First-principles data

rutile GeO2 [#136], H–vacancy complex (H_{i}–Vac_{O}), charge state +1
functional: r2SCAN
remark: such values missed their lab check; the H fills the vacancy
initial-state O 1s binding-energy shift from the perfect crystal (one atom 3.2 Å from the defect's centre): 0.24 eV
initial-state O 1s binding-energy shift from the perfect crystal (one atom 4.0 Å from the defect's centre): 0.64 eV

initially bare W(110), then modified (added F: 4.7 per nm²), recoil ejection of WF from the surface, kick along the outward normal to the group WF as a whole with ligands that it shared with its neighbours, which has 10 W-W, 1 W-F and 1 F-W bonds to the surface and whose W lies 1.52 Å below the highest atom, 0.85 nm² cell at 0 K
functional: r2SCAN+rVV10 on r2SCAN geometries
remark: the same calculation in r2SCAN missed its lab check on differences between elements' cohesive energies
frozen-atom removal energy (to take neutral WF far away with every atom frozen): 10.33 eV

non-crystalline In–Ga–Zn oxide with [In]:[Ga]:[Zn] = 5:1:6, O atom (bonded to 2 In and 2 Zn; 3.95 Å from the defect) at an O vacancy (charge +2; the missing O was bonded to 3 In; nearest metals In at 2.1 Å, In at 2.3 Å, In at 2.4 Å, In at 3.0 Å and In at 3.2 Å)
functional: HSE06 on r2SCAN geometries
remark: such values missed their lab check; a learned potential made the glass
quadrupole coupling C_Q of ¹⁷O: 6.30 MHz

B3 AlAs, Al antisite on the As site (Al_{As}), charge +4, atom: As with 5 Al at 2.47 to 2.64 Å, 2.6 Å from the defect
functional: r2SCAN
Bader charge of As (ground state): -2.08 e
change in the Bader charge of As (from the perfect crystal): -0.09 e

TaF5 adsorbed on Si(100)-(2×1), with one Cl on each dimer atom, coverage 0.85 per nm², intact
functional: RPBE-D3//r2SCAN+rVV10
remark: not checked against measurements; counts from the monomer, though the vapour can be largely dimers; at best metastable, as a reacted form is lower in r2SCAN+rVV10
adsorption energy (negative if bound): -0.04 eV

solid Pt(C8H8NO)2 (C8H8NO has SMILES CC([O-])=Cc1ccccn1), molecular crystal, space group P21/c, Z = 2 in the primitive cell, hypothetical structure based on the Pd analogue
functional: rev-vdW-DF2
remark: this method missed its lab check on differences between like compounds
change in zero-point energy on sublimation: -3.0 kJ/mol

Mo(110) with 0.5 ML O in threefold hollows, (2×1), one impact of a neutral 25 eV Xe atom, incident along the normal, on a line that passes 0.97 Å from Mo 0.1 Å below the top and 1.70 Å from Mo at the top, slab at 0 K, at the moment of the greatest force on the projectile
functional: r2SCAN+rVV10 on r2SCAN geometries
remark: not checked against measurements; one trajectory, not a mean
potential energy (relative to the slab at rest and the projectile far away): 10.82 eV

a-InGaZnO4 surface at a coverage of 6.9 OH/nm², band of the bend of OH bonded to Ga and In (the highest in wavenumber of 3 such; one mode per cell) at the reacting site after the step O-H* + O-AlCl2* → (O)2AlCl* + HCl (earlier: AlCl3 monomer binds at O-H and loses Cl as HCl), 1.2 nm² surface cell
functional: PBEsol
remark: such values missed their lab check in r2SCAN+rVV10; one small patch, and a learned potential made the glass; other bonds also changed, which the equation doesn't show; the product may have lower forms
harmonic wavenumber: 1242 cm-1

β-Si3N4(0001) slab with 6.0 NH2 and 6.0 NH surface sites per nm², reaction Al-N-H* + Ti(NMe2)4 → Al-N-Ti(NMe2)3* + HNMe2 (next cycle's ligand exchange; following N-H* + AlMe3 → N-AlMe2* + CH4 and then N-AlMe2* + NH3 → N-AlMe(NH2)* + CH4 and then N-AlMe(NH2)* + NH3 → N-Al(NH2)2* + CH4; the grafted Al is bonded to one N and two NH2 of the surface), cell area 1.50 nm²
functional: transition-state theory on rev-vdW-DF2//r2SCAN+rVV10
remark: r2SCAN+rVV10 missed its lab check on barriers
log10 of the rate constant of crossing the barrier in s⁻¹ (from the adsorbed state, 100 °C): 4.9
log10 of the rate constant of crossing the barrier in s⁻¹ (from the adsorbed state, 200 °C): 6.3
log10 of the rate constant of crossing the barrier in s⁻¹ (from the adsorbed state, 300 °C): 7.3
log10 of the rate constant of crossing the barrier in s⁻¹ (from the adsorbed state, 400 °C): 8.0

α-AlF3(01-12) (CN = 5 site), reaction Al(OiPr)2* + F* + iPrOH(g) → Al(OiPr)3* + HF(g) at a top Al atom (originally bonded to 5 F), 1.92 nm² supercell
functional: r2SCAN+rVV10
remark: not checked against measurements; a state may be metastable
reaction energy of the ligand's uptake: 0.89 eV

zinc-blende ZnS [F-43m], Cr on Zn's site, net spin 4 μB at charge 0 and 5 μB at charge -1
functional: HISS
mass-weighted displacement ΔQ between the charge states (0/-1): 2.02 amu^½ Å
largest displacement of an atom between the charge states (0/-1): 0.09 Å

a rearranged form of hydroxylated hexagonal La2O3(0001), with OH, after adsorbing 3.3 HCl per nm², 1.20 nm² cell
functional: rev-vdW-DF2//r2SCAN+rVV10
remark: a rebuilt layer, which a real surface needn't reach
shift of the vacuum level from the unmodified surface (against the potential deep in the slab): 1.54 eV

SiO2/GaN structure with polar interfaces, added F atom (bonded to 1 Ga at 1.78 Å; 0.9 Å into the amorphous SiO2 from the interface at the Ga face (0001) of GaN) at a Ga dangling bond (backed by three N) with added F (charge 0; at the interface at the Ga face (0001) of GaN) in a stack
functional: PBEsol ΔSCF on HSE06 geometries
remark: atoms' shifts narrowly missed their lab check; one small model of the interface
core-level F 1s binding energy (from the valence band maximum of GaN, calibrated to one measured line): 682.54 eV

Si at the Σ3 (111)[1-10] symmetric tilt grain boundary of bcc Ta, Ta substitutional site, 1.4 Å off the boundary plane, 1 solute/0.76 nm²
functional: r2SCAN
remark: this method missed its lab check
segregation energy from a substitutional site in bulk Ta (negative if bound): -0.76 eV

wurtzite AlN [#186], Si–O complex (Si_{Al}–O_{N}), charge -1, spin 1/2, about Cs symmetry, nucleus: N with 3 Al at 1.88 to 1.91 Å and 1 Si at 1.96 Å, 1.96 Å from the atom with the most spin, mean of 2 alike
functional: HSE06
isotropic ¹⁴N hyperfine coupling a: 35.1 MHz
axial ¹⁴N hyperfine coupling b (A∥ = a + 2b): 1.98 MHz
quadrupole coupling eQVzz/h of ¹⁴N: 1.04 MHz
field-gradient asymmetry η: 0.42
net spin on the atom (in its Voronoi cell): 0.053 electrons
net s spin on the atom (in its PAW sphere): 0.011 electrons

interstitial B at the (103)[010] symmetric tilt grain boundary in C11b WSi2, one solute atom per 1.00 nm²
functional: PBEsol
remark: not checked against measurements
segregation energy from an interstitial site in bulk WSi2 (negative if bound) (most stable site): -1.49 eV